First-principles data

According to TPSS, Ba₅Si (space group P4/mmm, No. 123) has a density of states within about 0.2 eV of the Fermi level of 1.450 states/eV per atom. At the DFT (r2SCAN) level, Sc₂NiCu₂ (space group I4/mmm, No. 139) shows a density of states within about 0.2 eV of the Fermi level of 0.469 states/eV per atom. According to hybrid DFT (HSE06), CsNaMgPb (space group Ama2, No. 40) (remark: doubtful: the average over energy may be far from the value at the Fermi level itself, and can even change the other way) has a density of states within about 0.2 eV of the Fermi level of 0.202 states/eV per atom. According to WC, Cd3LaZr2 (space group P4/mmm) (on the lattice of Mg3LaZr2) has a density of states within about 0.2 eV of the Fermi level of 1.091 states/eV per atom. According to r²SCAN+rVV10, VZnCd₂In₃ (space group C2/m, No. 12) has a density of states within about 0.2 eV of the Fermi level of 0.343 states/eV per atom. According to DFT (r2SCAN), Sc₃Ru₄Sb (space group R3̄m, No. 166) has a density of states within about 0.2 eV of the Fermi level of 0.611 states/eV per atom. At the DFT (LDA) level, FeIrAs (space group P6̄2m, No. 189) shows a density of states within about 0.2 eV of the Fermi level of 0.565 states/eV per atom, a spin polarisation near the Fermi level of -65.09 % and a largest spin moment on one atom of 2.176 μB. At the hybrid DFT (HSE06) level, Hf₄Zr₂FeAs₂ (space group Amm2, No. 38) (-3% strain along [010], no Poisson relaxation) shows a density of states within about 0.2 eV of the Fermi level of 0.533 states/eV per atom, an energy relative to the unstrained cell of 13.60 meV/atom and a uniaxial stress, positive in tension of -7.958 GPa.